Calculated properties

Calculations on an O atom (bonded to 2 Si at 1.63 to 1.66 Å with an angle of 131°; 1.5 Å from the defect's centre; 5.4 Å into the amorphous SiO2 from the interface) at interstitial H (charge +1; 4.1 Å into the amorphous SiO2 from the interface) in a stack of amorphous SiO2/amorphous InGaZnO4 heterostructure with HSE06 ΔSCF (remark: atoms' shifts narrowly missed their lab check; one small model of the interface) yield an O 1s chemical shift relative to the same atom in the absence of the defect of 1.62 eV.
With PBEsol ΔSCF on r2SCAN geometries, we obtain for a Sn–Y defect pair (SnHf–YHf) in monoclinic hafnium dioxide (charge -1, atom: O with 1 Sn at 1.99 Å, 1 Hf at 2.08 Å and 1 Y at 2.19 Å, 2.0 Å from the defect) (remark: such values missed their lab check) an O 1s XPS chemical shift vs. the equivalent site in the defect-free crystal of -0.39 eV and a ΔEB(O 1s) relative to the perfect-crystal O site average of -0.63 eV.
With HSE06 ΔSCF on r2SCAN geometries, we obtain for a random atom in amorphous In-Ga-Zn oxide (In:Ga:Zn = 2:1:3) (defect-free) (remark: not checked against measurements; a learned potential made the glass) an O 1s BE shift vs. the defect-free film's O mean (average of 56 sites) of 0.02 eV, a shift in O 1s core-electron binding energy (ΔCEBE) from the O average of the film without defects, minimum of 56 sites of -1.18 eV, an O 1s core-level binding energy shift relative to the O average in the defect-free film (maximum over 56 sites) of 0.86 eV, a 1σ of the O 1s CLS (N = 56 sites) of 0.42 eV, an O 1s core-level binding energy shift relative to the O average in the defect-free film, averaged over the 3 sites bonded to 1 Ga and 2 Zn of -0.08 eV and an O 1s core-level binding energy shift relative to the O average in the defect-free film, averaged over the 3 sites bonded to 1 Ga and 3 Zn of 0.39 eV.
With HSE06 ΔSCF, we obtain for an O atom (bonded to 3 Al at 1.75 to 1.86 Å; 1.6 Å from the defect's centre; 2.2 Å into the amorphous Al2O3 from the interface) at an O vacancy (charge 0; 1.7 Å into the amorphous Al2O3 from the interface) in a stack of Al2O3 on cation-terminated In0.5Ga0.5As(001) (remark: atoms' shifts narrowly missed their lab check; one small model of the interface; the alloy is an ordered stand-in; includes a wider rearrangement of the stack; its carriers may lie in a trap of the stack's own) an O 1s chemical shift relative to the same atom in the absence of the defect of 2.48 eV.
Calculations on an O atom (in C2CoO2; bonded to C; one of 2 alike) of the adsorbed product of the step O-H* + CoCp(CO)2 → O-Co(CO)2* + CpH on hydroxylated α-Al2O3(0001), with 15.3 bridging OH per nm² (coverage 0.73 per nm²) with r2SCAN ΔSCF on r2SCAN+rVV10 geometries (remark: not checked against measurements; the product may have lower forms; less sure, as electrons probably drifted into a level that the hole pulls down) yield a core-level O 1s binding-energy shift (relative to O bonded to C in gaseous CoCp(CO)2) of -1.26 eV and a final-state (screening) part of the O 1s shift (relative to O bonded to C in gaseous CoCp(CO)2) of -0.74 eV.
Calculations on an O atom (bonded to 3 Al at 1.79 to 1.97 Å; 2.6 Å from the defect's centre; 3.8 Å into the amorphous Al2O3 from the electrode's outer plane) at F on O's site (2.1 Å into the amorphous Al2O3 from the electrode's outer plane) in a stack of TaN(001)/a-Al2O3/TaN(001) stack with 4.8 extra O atoms per nm² with PBEsol ΔSCF on r2SCAN geometries (remark: atoms' shifts narrowly missed their lab check; one small model of the interface; the stack has a lower, rebuilt form) yield an O 1s chemical shift relative to the same atom in the absence of the defect of 0.30 eV, an initial-state O 1s binding energy shift relative to the same atom in the defect-free structure of 0.22 eV and a final-state contribution to the O 1s core-level shift relative to the same atom without the defect of 0.08 eV.
With HSE06 ΔSCF, we obtain for an O atom (bonded to 1 Si at 1.66 Å and 2 Hf at 2.01 to 2.36 Å; 5.2 Å from the defect's centre; 1.1 Å into the amorphous HfO2 from the interface) at an O vacancy with added H (charge +3; 0.9 Å into the amorphous HfO2 from the interface) in a stack of amorphous HfO2/amorphous SiO2 heterostructure (remark: atoms' shifts narrowly missed their lab check; one small model of the interface; includes a wider rearrangement of the stack; atoms move off their sites; the passivant doesn't stay bonded at the defect) a ΔBE(O 1s) vs. the interior mean of defect-free amorphous HfO2 of 2.15 eV.
With HSE06 ΔSCF, we obtain for an O atom (bonded to 2 Ge at 1.72 to 1.81 Å with an angle of 117°; 2.5 Å from the defect's centre; 3.2 Å into the amorphous GeO2 from the interface) at an O dangling bond (backed by one Ge) (charge -1; 4.4 Å into the amorphous GeO2 from the interface) in a stack of GeO2 film on the Ge(001) substrate in model 2 (remark: atoms' shifts narrowly missed their lab check; one small model of the interface) an O 1s chemical shift relative to the same atom in the absence of the defect of -1.72 eV.
With r2SCAN ΔSCF, we obtain for an O atom (neighbours Ga at 1.85 Å (which has 4 O), Ga at 1.92 Å (5 O), Ga at 1.95 Å (5 O)) in amorphous Ga2O3 (defect-free, quenched sample 8) (remark: not checked against measurements; a learned potential made the glass) an EB(O 1s) − ⟨EB(O 1s, defect-free film)⟩ of -0.19 eV.
Calculations on an O atom (in C2H6GaO; bonded to H and Ga, and to Ga of the surface; donating an H bond to O) of the adsorbed product of the step O-GaEt2* + H2O → O-GaEt(OH)* + C2H6 (earlier: GaEt3 binds at O-H and loses Et as C2H6) on amorphous InGaZnO4 with 6.9 OH groups/nm² (adsorbed at an areal density of 0.86/nm²) with r2SCAN ΔSCF on r2SCAN+rVV10 geometries (remark: not checked against measurements; one small patch, and a learned potential made the glass; the surface is metastable, as it has a lower form; the product may have lower forms) yield an oxygen 1s core-electron binding energy shift (ΔCEBE) from O bonded to 2 H in gaseous H2O of -3.59 eV, an initial-state term of ΔEB(O 1s) relative to O attached to 2 H in H2O gas of -0.24 eV and an O 1s final-state shift (screening part only) vs. O bonded to 2 H in H2O(g) of -3.35 eV.
With r2SCAN ΔSCF, we obtain for an O atom (neighbours Ga at 1.88 Å (which has 5 O), Ga at 2.00 Å (5 O), In at 2.17 Å (6 O)) in amorphous In-Ga-Zn oxide (In:Ga:Zn = 3:1:1) (defect-free, quenched sample 5) (remark: not checked against measurements; a learned potential made the glass) an EB(O 1s) − ⟨EB(O 1s, defect-free film)⟩ of -0.03 eV.
With r2SCAN ΔSCF on r2SCAN+rVV10 geometries, we obtain for an O atom (in C2H7O3Sn; bonded to C and Sn, and to Zn of the surface) of the adsorbed product of the step O-Sn(OMe)3* + H2O → O-Sn(OH)(OMe)2* + MeOH (earlier: Sn(OMe)4 monomer binds at O-H and loses OMe as MeOH) on (0001) face of wurtzite-structure ZnO after hydroxylation, carrying 5.6 OH bridges per nm² (adsorbed at an areal density of 0.92/nm²) (remark: not checked against measurements; the slab has an unscreened polarization field; the product may have lower forms) a core-level O 1s binding-energy shift (relative to O bonded to C and Sn in gaseous Sn(OMe)4) of -2.47 eV, an initial-state part of the O 1s shift (relative to O bonded to C and Sn in gaseous Sn(OMe)4) of -1.26 eV and a final-state (screening) part of the O 1s shift (relative to O bonded to C and Sn in gaseous Sn(OMe)4) of -1.21 eV.
Calculations on the mean line of the regular O atoms inside the amorphous SiO2 in a stack of a-SiO2/β-Ga2O3(001) with PBEsol ΔSCF on HSE06 geometries (remark: one small model of the interface; includes this model's interface dipole) yield an O 1s core-level shift (CLS) referenced to the mean binding energy within the β-phase Ga2O3 of 0.86 eV.
With HSE06 ΔSCF on r2SCAN geometries, we obtain for an O atom (neighbours Zn at 1.94 Å (which has 3 O), Zn at 1.98 Å (4 O), Zn at 1.98 Å (4 O), In at 2.16 Å (5 O); 3.17 Å from the defect) at an O vacancy (charge +2; the missing O was bonded to 1 In and 2 Zn; nearest metals In at 2.2 Å, Zn at 2.7 Å, Zn at 2.8 Å, Zn at 2.8 Å and Zn at 3.0 Å) in a-In–Ga–Zn–O with cation ratio In:Ga:Zn = 5:1:6 (remark: not checked against measurements; a learned potential made the glass; includes a lasting rearrangement of the glass; without the cell's charged background, about 0.2 eV higher per unit of positive charge) an EB(O 1s) − ⟨EB(O 1s, defect-free film)⟩ of 0.53 eV.
With LAK ΔSCF on r2SCAN geometries, we obtain for an O atom (neighbours Zn at 1.90 Å (which has 4 O), Zn at 1.94 Å (4 O), Zn at 1.98 Å (4 O), Zn at 2.25 Å (5 O); 2.56 Å from the defect) at interstitial H (charge -1; as H on metal; nearest metals In at 1.8 Å, Zn at 2.5 Å, Zn at 2.6 Å, Zn at 2.7 Å and Zn at 3.2 Å) in a-InZnO (In:Zn = 1:3) (remark: not checked against measurements; a learned potential made the glass; usually not the lowest form at this charge; without the cell's charged background, about 0.2 eV higher per unit of positive charge) an EB(O 1s) − ⟨EB(O 1s, defect-free film)⟩ of -0.72 eV.
Calculations on an O atom (neighbours Ga at 1.80 Å (which has 4 O), Ga at 1.89 Å (3 O), Zn at 1.93 Å (4 O); 2.68 Å from the defect) at interstitial H (charge -1; as H on metal; nearest metals Ga at 1.6 Å, Ga at 3.3 Å, Ga at 3.4 Å, Ga at 3.5 Å and Ga at 3.5 Å) in amorphous Ga-Zn oxide (Ga:Zn = 2:1) with HSE06 ΔSCF on r2SCAN geometries (remark: not checked against measurements; a learned potential made the glass; usually not the lowest form at this charge; without the cell's charged background, about 0.2 eV higher per unit of positive charge) yield an EB(O 1s) − ⟨EB(O 1s, defect-free film)⟩ of 0.08 eV.
With PBEsol ΔSCF on r2SCAN geometries, we obtain for a C–W defect pair (CO–WIn) in bixbyite indium sesquioxide in Ia-3 (charge +1, on the In site with 6 O at 2.13 to 2.23 Å, atom: O with 1 W at 1.94 Å and 3 In at 2.26 to 2.39 Å, 1.9 Å from the defect) (remark: such values missed their lab check) a ΔBE(O 1s) vs. defect-free bulk of 0.90 eV.
With HSE06 ΔSCF, we obtain for an O atom (bonded to 3 Al at 1.83 to 2.03 Å; 1.4 Å from the defect's centre; 2.4 Å into the amorphous Al2O3 from the interface at the N face (000-1) of Al0.25Ga0.75N) at an O vacancy (charge +2; 1.7 Å into the amorphous Al2O3 from the interface at the N face (000-1) of Al0.25Ga0.75N) in a stack of (0001) Al0.25Ga0.75N capped with Al2O3 (remark: atoms' shifts narrowly missed their lab check; one small model of the interface; the glass has partly ordered; includes a wider rearrangement of the stack) an O 1s chemical shift relative to the same atom in the absence of the defect of 1.47 eV.
Calculations on the O atom (of those within 4 Å) whose 1s level changes most at an O vacancy (charge 0) in a-In–Ga–Zn–O with cation ratio In:Ga:Zn = 5:1:3 with r2SCAN ΔSCF (remark: not checked against measurements; a learned potential made the glass; some sites may ionize in a larger cell; some sites aren't minima in HSE06) yield an O 1s BE shift vs. the defect-free film's O mean (average of 21 sites) of -0.15 eV, a shift in O 1s core-electron binding energy (ΔCEBE) from the O average of the film without defects, minimum of 21 sites of -1.00 eV, an O 1s core-level binding energy shift relative to the O average in the defect-free film (maximum over 21 sites) of 0.57 eV, a 1σ of the O 1s CLS (N = 21 sites) of 0.36 eV, an O 1s core-level binding energy shift relative to the O average in the defect-free film, averaged over the 6 sites bonded to 2 In and 1 Ga of -0.12 eV and an O 1s core-level binding energy shift relative to the O average in the defect-free film, averaged over the 5 sites bonded to 3 In and 1 Zn of -0.33 eV.
With HSE06 ΔSCF on r2SCAN geometries, we obtain for an O atom (neighbours In at 2.08 Å (which has 5 O), In at 2.18 Å (6 O), In at 2.18 Å (6 O), In at 2.25 Å (6 O)) in amorphous In-Ga oxide (In:Ga = 2:1) (defect-free, quenched sample 4) (remark: not checked against measurements; a learned potential made the glass) an EB(O 1s) − ⟨EB(O 1s, defect-free film)⟩ of 0.43 eV.
Calculations on an O atom (neighbours Zn at 1.97 Å (which has 4 O), Zn at 2.01 Å (5 O), Zn at 2.01 Å (4 O), In at 2.21 Å (5 O)) in amorphous In-Zn oxide (In:Zn = 1:5) (defect-free, quenched sample 4) with r2SCAN ΔSCF (remark: not checked against measurements; a learned potential made the glass) yield an EB(O 1s) − ⟨EB(O 1s, defect-free film)⟩ of -0.04 eV.
With LAK ΔSCF on r2SCAN geometries, we obtain for an O atom (of a hydroxyl; neighbours Zn at 2.05 Å (which has 4 O), In at 2.14 Å (5 O); H at 0.965 Å; 0.97 Å from the defect) at interstitial H (charge -1; as a hydroxyl; nearest metals Zn at 2.7 Å, In at 2.7 Å, Zn at 2.8 Å, Zn at 3.1 Å and Zn at 3.1 Å) in a-InZnO (In:Zn = 1:2) (remark: a learned potential made the glass; it may ionize in a larger cell; metals trap two of the electrons, and in HSE06 such forms are almost never as stable as charge +1; includes a lasting rearrangement of the glass; without the cell's charged background, about 0.2 eV higher per unit of positive charge) an EB(O 1s) − ⟨EB(O 1s, defect-free film)⟩ of 1.69 eV.
Calculations on an O atom (bonded to C; O-C 1.14 Å; one of 2 alike) of intact adsorbed dicobalt hexacarbonyl tert-butylacetylene on bare β-Si3N4 (0001) surface (adsorbed at an areal density of 0.67/nm²) with r2SCAN ΔSCF on r2SCAN+rVV10 geometries (remark: not checked against measurements; the surface is metastable, as it has a lower form; partly dissociated, with a bond stretched by over 18%; at best metastable, as a reacted form is lower; a bond of the surface opens; less sure, as electrons probably drifted into a level that the hole pulls down) yield a core-level O 1s binding-energy shift (relative to O bonded to C in gaseous CCTBA) of -0.55 eV and a final-state (screening) part of the O 1s shift (relative to O bonded to C in gaseous CCTBA) of -1.14 eV.
Calculations on an O atom (of a hydroxyl; neighbours Ga at 1.86 Å (which has 5 O), In at 2.11 Å (6 O); H at 1.015 Å; 1.01 Å from the defect) at interstitial H (charge +1; as a hydroxyl; nearest metals Ga at 2.3 Å, In at 2.7 Å, In at 2.7 Å, In at 2.9 Å and In at 2.9 Å) in a-In–Ga–Zn–O with cation ratio In:Ga:Zn = 3:1:2 with HSE06 ΔSCF on r2SCAN geometries (remark: a learned potential made the glass; includes a lasting rearrangement of the glass; without the cell's charged background, about 0.2 eV higher per unit of positive charge) yield an EB(O 1s) − ⟨EB(O 1s, defect-free film)⟩ of 0.76 eV.
With r2SCAN ΔSCF on r2SCAN+rVV10 geometries, we obtain for an O atom (in C9H21O3Ti; bonded to C and Ti; accepting an H bond from O; one of 3 alike) of the adsorbed product of the step O-H* + Ti(OiPr)4 → O-Ti(OiPr)3* + iPrOH on hydroxylated anatase TiO2(001) slab with 4.7 terminally bound OH per nm² of surface (adsorbed at an areal density of 0.78/nm²) (remark: not checked against measurements; the real surface's full reconstruction is left out; the product may have lower forms) an O 1s XPS binding-energy shift w.r.t. O bonded to C and Ti in gas-phase Ti[OCH(CH3)2]4 of -0.10 eV and an initial-state part of the O 1s shift (relative to O bonded to C and Ti in gaseous Ti(OiPr)4) of 0.93 eV.
With HSE06 ΔSCF on r2SCAN geometries, we obtain for a vacancy–H defect pair (v_Al–H_i) in rhombohedral lanthanum aluminum oxide (charge -2, atom: O with 1 H at 0.98 Å, 1 Al at 1.93 Å and 4 La at 2.48 to 2.88 Å, 1.0 Å from the defect) (remark: such values missed their lab check) a ΔBE(O 1s) vs. defect-free bulk of 1.39 eV.
Calculations on Sr on Hf's site next to Y on Zr's site in HfZrO4 in Pc (polar orthorhombic phase, Hf and Zr in alternate (001) planes, charge -1, atom: O with 1 O at 1.49 Å, 1 Hf at 2.08 Å, 1 Y at 2.24 Å and 1 Sr at 2.64 Å, 2.2 Å from the defect) with PBEsol ΔSCF on r2SCAN geometries (remark: such values missed their lab check; less sure, as charge may have moved towards the hole) yield an O 1s XPS chemical shift vs. the equivalent site in the defect-free crystal of 2.56 eV and a ΔEB(O 1s) relative to the perfect-crystal O site average of 2.33 eV.
Calculations on an O atom (in C4H10AlO; bonded to C and Al; accepting 2 H bonds from O) of the adsorbed product of the step O-H* + AlMe2(OiPr) → O-AlMe(OiPr)* + CH4 on amorphous SiO2 with 4.1 OH groups/nm² (adsorbed at an areal density of 0.69/nm²) with PBEsol ΔSCF on r2SCAN+rVV10 geometries (remark: not checked against measurements; one small patch, and a learned potential made the glass; the surface is metastable, as it has a lower form; the product may have lower forms) yield an O 1s core-electron binding energy shift (ΔCEBE) from O bonded to both C and Al in an isolated (CH3)2AlOCH(CH3)2 molecule of 0.26 eV.
With r2SCAN ΔSCF, we obtain for an O atom (bonded to 2 Ti at 1.94 to 2.07 Å and 1 Zr at 2.01 Å; 2.7 Å from the defect's centre; 1.7 Å into the monoclinic ZrO2(010) from the electrode's outer plane) at F on O's site (2.0 Å into the monoclinic ZrO2(010) from the electrode's outer plane) in a stack of MIM structure with a monoclinic ZrO2(010) dielectric, TiN(001) electrodes and 5.5 × 10¹⁴ cm⁻² of excess O (remark: atoms' shifts narrowly missed their lab check; one small model of the interface; the shift's zero is unsure by a few tenths of an eV) a binding-energy shift of the O 1s photoelectron line from its mean position in defect-free m-ZrO2(010) at 3–5.5 Å from the metal of -0.70 eV.
Calculations on an O atom (bonded to 3 Hf at 2.00 to 2.28 Å; 2.4 Å from the defect's centre; 4.5 Å into the amorphous HfO2 from the interface) at an O vacancy (charge +2; 3.7 Å into the amorphous HfO2 from the interface) in a stack of amorphous HfO2/amorphous InGaZnO4 heterostructure with r2SCAN ΔSCF on HSE06 geometries (remark: atoms' shifts narrowly missed their lab check; one small model of the interface; includes a wider rearrangement of the stack) yield a ΔBE(O 1s) vs. the interior mean of defect-free amorphous HfO2 of 0.87 eV.
With HSE06 ΔSCF, we obtain for an O atom (bonded to 1 H at 1.00 Å and 3 Hf at 2.17 to 2.31 Å; bonded to the added H; 3.3 Å into the amorphous HfO2 from the interface) at an O vacancy with added 2 H (charge +4; 1.0 Å into the amorphous HfO2 from the interface) in a stack of amorphous HfO2 on amorphous InGa3Zn2O8 (remark: atoms' shifts narrowly missed their lab check; one small model of the interface; includes a wider rearrangement of the stack; the passivant doesn't stay bonded at the defect) a ΔBE(O 1s) vs. the interior mean of defect-free amorphous HfO2 of 2.05 eV.
With r2SCAN ΔSCF, we obtain for an O atom (neighbours Ga at 1.92 Å (which has 5 O), Zn at 2.03 Å (4 O), In at 2.19 Å (4 O), In at 2.27 Å (6 O); 2.66 Å from the defect) at an O vacancy holding two H (charge 0; as two H on metals; the missing O was bonded to 1 In, 1 Ga and 1 Zn; nearest metals Ga at 1.7 Å, Zn at 2.1 Å, In at 2.2 Å, Zn at 3.4 Å and Ga at 3.5 Å) in a-In–Ga–Zn–O with cation ratio In:Ga:Zn = 2:1:2 (remark: not checked against measurements; a learned potential made the glass) an EB(O 1s) − ⟨EB(O 1s, defect-free film)⟩ of 0.29 eV.